Computed values

the substitution of NCS⁻ for H2O in aqueous [Ga(H2O)6]³⁺ to form [Ga(NCS)(H2O)5]²⁺ (ligand, in any protonation state: thiocyanate) was studied in PBE0-D3(BJ)/SMD//B3LYP-D4 with no outer waters (remark: the same calculation in ωB97M-V/SMD missed its lab check; the method's mean absolute error on like measurements is 8.8 log units), where its log10 of the binding constant at 25 °C equals 10.4.
Within PBE0-D3(BJ)/SMD//B3LYP-D4 with 12 explicit outer waters, the reaction of [Ca(H2O)8]²⁺ with HPO4²⁻ in water to give [Ca(HPO4)(H2O)7] and H2O (ligand, in any protonation state: phosphate) (remark: the same calculation in ωB97M-V/SMD missed its lab check; the method's mean absolute error on like measurements is 2.2 log units) is found to have a log10 of the binding constant at 25 °C of 6.1.
Within r2SCAN-D4/SMD//B3LYP-D4 with 12 explicit outer waters, the substitution of C6H4N3⁻ for H2O in aqueous [Bi(H2O)8]³⁺ to form [Bi(C6H5N3)(OH)(H2O)6]²⁺ (ligand, in any protonation state: benzotriazole) (remark: the same calculation in ωB97M-V/SMD missed its lab check; the method's mean absolute error on like measurements is 1.9 log units) is found to have a log10 of the binding constant at 25 °C of 4.5.
Within DLPNO-CCSD(T)/CBS//B3LYP-D4 plus ωB97M-V/SMD solvation with no outer waters, the aqueous equilibrium [HfCl2(H2O)5]²⁺ + Cl⁻ ⇌ [HfCl3(H2O)5]⁺ (remark: the same calculation in ωB97M-V/SMD missed its lab check; the method's mean absolute error on like measurements is 9.5 log units) is found to have a log10 of the binding constant at 25 °C of 6.9.
the aqueous-phase ligand substitution [Zn(H2O)6]²⁺ + C5H8NO2⁻ → [Zn(C5H8NO2)(H2O)4]⁺ + 2 H2O (ligand, in any protonation state: L-prolinate) was studied in ωB97M-V/SMD//B3LYP-D4 with 12 explicit outer waters (remark: this method missed its lab check; the method's mean absolute error on like measurements is 1.8 log units), where its log10 of the binding constant at 25 °C equals 7.8 and its standard Gibbs energy of reaction at 25 °C equals -44.8 kJ/mol.
Within LC-ωPBE-D3(BJ)/SMD//B3LYP-D4 with no outer waters, the formation of the neutral complex [Mg(C2O4)(H2O)4] from [Mg(H2O)6]²⁺ and C2O4²⁻ with release of 2 H2O in aqueous solution (ligand, in any protonation state: oxalate) (remark: the same calculation in ωB97M-V/SMD missed its lab check; the method's mean absolute error on like measurements is 8.8 log units) is found to have a log10 of the binding constant at 25 °C of 12.4.
the aqueous-phase ligand substitution [Ca(H2O)9]²⁺ + C2H4NO2⁻ → [Ca(C2H4NO2)(H2O)5]⁺ + 4 H2O (ligand, in any protonation state: glycinate) was studied in ωB97M-V/SMD//B3LYP-D4 with no outer waters (remark: this method missed its lab check; the method's mean absolute error on like measurements is 8.1 log units), where its log10 of the binding constant at 25 °C equals 9.7 and its standard Gibbs energy of reaction at 25 °C equals -55.6 kJ/mol.
Within r2SCAN-D4/SMD//B3LYP-D4 with no outer waters, the aqueous equilibrium [YF5(H2O)]²⁻ + F⁻ ⇌ [YF6]³⁻ + H2O (remark: the same calculation in ωB97M-V/SMD missed its lab check; the method's mean absolute error on like measurements is 8.8 log units) is found to have a log10 of the binding constant at 25 °C of 8.3.
the aqueous-phase reaction [Cd(H2O)7]²⁺ + C6H5N3 → [Cd(C6H5N3)(H2O)5]²⁺ + 2 H2O (ligand, in any protonation state: benzotriazole) was studied in LC-ωPBE-D3(BJ)/SMD//B3LYP-D4 with no outer waters (remark: the same calculation in ωB97M-V/SMD missed its lab check; the method's mean absolute error on like measurements is 8.8 log units), where its log10 of the binding constant at 25 °C equals 2.8.
the reaction of [FeCl2(H2O)4]⁺ with Cl⁻ in water to give dissolved [FeCl3(H2O)3] and H2O was studied in r2SCAN-D4/SMD//B3LYP-D4 with no outer waters (remark: the same calculation in ωB97M-V/SMD missed its lab check; the method's mean absolute error on like measurements is 8.8 log units), where its log10 of the binding constant at 25 °C equals 10.9.
the formation of the neutral complex [Pb(C6H4O2)(H2O)2] from [Pb(H2O)6]²⁺ and C6H4O2²⁻ with release of 4 H2O in aqueous solution (ligand, in any protonation state: catecholate) was studied in DLPNO-CCSD(T)/CBS//B3LYP-D4 plus ωB97M-V/SMD solvation with no outer waters (remark: the same calculation in ωB97M-V/SMD missed its lab check; the method's mean absolute error on like measurements is 9.5 log units), where its log10 of the binding constant at 25 °C equals 33.0.
ligand substitution in water ([Cu(H2O)4]⁺ + C2O4²⁻ ⇄ [Cu(C2O4)(H2O)]⁻ + 3 H2O) (ligand, in any protonation state: oxalate) was studied in r2SCAN-D4/SMD//B3LYP-D4 with 12 explicit outer waters (remark: the same calculation in ωB97M-V/SMD missed its lab check; the method's mean absolute error on like measurements is 1.9 log units), where its log10 of the binding constant at 25 °C equals 3.8.
Within PBE0-D3(BJ)/SMD//B3LYP-D4 with no outer waters, the aqueous equilibrium [Ni(H2O)6]²⁺ + CH2N5⁻ ⇌ [Ni(CH2N5)(H2O)5]⁺ + H2O (ligand, in any protonation state: 5-aminotetrazolate) (remark: the same calculation in ωB97M-V/SMD missed its lab check; the method's mean absolute error on like measurements is 8.8 log units) is found to have a log10 of the binding constant at 25 °C of 7.5.
Within LC-ωPBE-D3(BJ)/SMD//B3LYP-D4 with no outer waters, the complexation equilibrium [SnCl2(H2O)4]²⁺ + Cl⁻ ⇌ [SnCl3(H2O)3]⁺ + H2O in water (remark: the same calculation in ωB97M-V/SMD missed its lab check; the method's mean absolute error on like measurements is 8.8 log units) is found to have a log10 of the binding constant at 25 °C of 18.1.
Within ωB97M-V/C-PCM//B3LYP-D4 with no outer waters, the reaction [Pt(H2O)4]²⁺ + CH2N5⁻ ⇌ [Pt(CH3N5)(OH)(H2O)2]⁺ + H2O in aqueous solution (ligand, in any protonation state: 5-aminotetrazolate) (remark: the same calculation in ωB97M-V/SMD missed its lab check) is found to have a log10 of the binding constant at 25 °C of 29.2.
the binding of CH2N5⁻ to [Cu(CH2N5)(H2O)] in water to give [Cu(CH2N5)2]⁻ and H2O (ligand, in any protonation state: 5-aminotetrazolate) was studied in PBE0-D3(BJ)/SMD//B3LYP-D4 with no outer waters (remark: the same calculation in ωB97M-V/SMD missed its lab check; the method's mean absolute error on like measurements is 8.8 log units), where its log10 of the binding constant at 25 °C equals 8.8.
the aqueous equilibrium [Cu(NH3)(H2O)4]²⁺ + NH3 ⇌ [Cu(NH3)2(H2O)4]²⁺ was studied in LC-ωPBE-D3(BJ)/SMD//B3LYP-D4 with no outer waters (remark: the same calculation in ωB97M-V/SMD missed its lab check; the method's mean absolute error on like measurements is 8.8 log units), where its log10 of the binding constant at 25 °C equals 8.0.
the conversion of [MnCl2(H2O)4] to [MnCl3(H2O)2]⁻ in water by uptake of one Cl⁻ ion and loss of 2 H2O was studied in PBE0-D3(BJ)/SMD//B3LYP-D4 with no outer waters (remark: the same calculation in ωB97M-V/SMD missed its lab check; the method's mean absolute error on like measurements is 8.8 log units), where its log10 of the binding constant at 25 °C equals 7.7.
Within LC-ωPBE-D3(BJ)/SMD//B3LYP-D4 with no outer waters, the aqueous equilibrium [Fe(H2O)6]³⁺ + C3H6NO2⁻ ⇌ [Fe(C3H7NO2)(OH)(H2O)4]²⁺ + H2O (ligand, in any protonation state: L-alaninate) (remark: the same calculation in ωB97M-V/SMD missed its lab check; the method's mean absolute error on like measurements is 8.8 log units) is found to have a log10 of the binding constant at 25 °C of 25.1.
[Bi(NH3)5(H2O)2]^3+ + NH3 <=> [Bi(NH3)6(H2O)]^3+ + H2O (aqueous) was studied in ωB97M-V/C-PCM//B3LYP-D4 with no outer waters (remark: the same calculation in ωB97M-V/SMD missed its lab check), where its log10 of the binding constant at 25 °C equals 1.2.
the aqueous equilibrium [Pb(H2O)6]²⁺ + SO4²⁻ ⇌ [Pb(SO4)(H2O)3] + 3 H2O (ligand, in any protonation state: sulfate) was studied in ωB97M-V/SMD//B3LYP-D4 with no outer waters (remark: this method missed its lab check; the method's mean absolute error on like measurements is 8.1 log units), where its log10 of the binding constant at 25 °C equals 11.3 and its standard Gibbs energy of reaction at 25 °C equals -64.6 kJ/mol.
the conversion of aqueous [Zn(NH3)4]²⁺ to [Zn(NH3)5]²⁺ by uptake of one NH3 was studied in PBE0-D3(BJ)/SMD//B3LYP-D4 with no outer waters (remark: the same calculation in ωB97M-V/SMD missed its lab check; the method's mean absolute error on like measurements is 8.8 log units), where its log10 of the binding constant at 25 °C equals -1.1.
Within r2SCAN-D4/SMD//B3LYP-D4 with 12 explicit outer waters, the aqueous equilibrium [Fe(H2O)6]³⁺ + C2H4O7P2⁴⁻ ⇌ [Fe(C2H5O7P2)(OH)(H2O)3]⁻ + 2 H2O (ligand, in any protonation state: 1-hydroxyethane-1,1-diphosphonate) (remark: the same calculation in ωB97M-V/SMD missed its lab check; the method's mean absolute error on like measurements is 1.9 log units) is found to have a log10 of the binding constant at 25 °C of 22.8.
the substitution of H2NSO3⁻ for H2O in aqueous [Ru(H2O)6]³⁺ to form [Ru(H2NSO3)(H2O)5]²⁺ (ligand, in any protonation state: sulfamate) was studied in r2SCAN-D4/SMD//B3LYP-D4 with no outer waters (remark: the same calculation in ωB97M-V/SMD missed its lab check; the method's mean absolute error on like measurements is 8.8 log units), where its log10 of the binding constant at 25 °C equals 12.2.
the reaction [Ni(H2O)6]²⁺ + C6H4N3⁻ ⇌ [Ni(C6H4N3)(H2O)5]⁺ + H2O in aqueous solution (ligand, in any protonation state: benzotriazole) was studied in PBE0-D3(BJ)/SMD//B3LYP-D4 with 12 explicit outer waters (remark: the same calculation in ωB97M-V/SMD missed its lab check; the method's mean absolute error on like measurements is 2.2 log units), where its log10 of the binding constant at 25 °C equals 8.1.
the reaction [Ba(H2O)9]²⁺ + NO3⁻ ⇌ [Ba(NO3)(H2O)8]⁺ + H2O in aqueous solution (ligand, in any protonation state: nitrate) was studied in ωB97M-V/SMD//B3LYP-D4 with 12 explicit outer waters (remark: this method missed its lab check; the method's mean absolute error on like measurements is 1.8 log units), where its log10 of the binding constant at 25 °C equals 2.2 and its standard Gibbs energy of reaction at 25 °C equals -12.6 kJ/mol.
the aqueous-phase ligand substitution [Zn(H2O)6]²⁺ + C2H3O3⁻ → [Zn(C2H3O3)(H2O)4]⁺ + 2 H2O (ligand, in any protonation state: glycolate) was studied in DLPNO-CCSD(T)/CBS//B3LYP-D4 plus ωB97M-V/SMD solvation with no outer waters (remark: the same calculation in ωB97M-V/SMD missed its lab check; the method's mean absolute error on like measurements is 9.5 log units), where its log10 of the binding constant at 25 °C equals 6.9.
the ligand-exchange equilibrium [In(H2O)6]³⁺ + C8H4O4²⁻ ⇄ [In(C8H5O4)(OH)(H2O)4]⁺ + H2O in aqueous medium (ligand, in any protonation state: phthalate) was studied in r2SCAN-D4/SMD//B3LYP-D4 with no outer waters (remark: the same calculation in ωB97M-V/SMD missed its lab check; the method's mean absolute error on like measurements is 8.8 log units), where its log10 of the binding constant at 25 °C equals 17.8.
Within ωB97M-V/SMD//B3LYP-D4 with no outer waters, the aqueous equilibrium [Ru(SO4)(H2O)5]⁺ + SO4²⁻ ⇌ [Ru(SO4)2(H2O)4]⁻ + H2O (ligand, in any protonation state: sulfate) (remark: this method missed its lab check; the method's mean absolute error on like measurements is 8.1 log units) is found to have a log10 of the binding constant at 25 °C of 14.3 and a standard Gibbs energy of reaction at 25 °C of -81.5 kJ/mol.
the aqueous equilibrium [InF3(H2O)4] + F⁻ ⇌ [InF4(H2O)2]⁻ + 2 H2O was studied in LC-ωPBE-D3(BJ)/SMD//B3LYP-D4 with no outer waters (remark: the same calculation in ωB97M-V/SMD missed its lab check; the method's mean absolute error on like measurements is 8.8 log units), where its log10 of the binding constant at 25 °C equals 18.3.
[Al(H2O)6]3+ + C3H5O3- = [Al(C3H5O3)(H2O)4]2+ + 2 H2O (aqueous) (ligand, in any protonation state: L-lactate) was studied in ωB97M-V/SMD//B3LYP-D4 with 12 explicit outer waters (remark: this method missed its lab check; the method's mean absolute error on like measurements is 1.8 log units), where its log10 of the binding constant at 25 °C equals 5.8 and its standard Gibbs energy of reaction at 25 °C equals -33.0 kJ/mol.
Within PBE0-D3(BJ)/SMD//B3LYP-D4 with 12 explicit outer waters, the reaction [Zn(H2O)6]²⁺ + HO2⁻ ⇌ [Zn(HO2)(H2O)5]⁺ + H2O in aqueous solution (ligand, in any protonation state: peroxide) (remark: the same calculation in ωB97M-V/SMD missed its lab check; the method's mean absolute error on like measurements is 2.2 log units) is found to have a log10 of the binding constant at 25 °C of 4.7.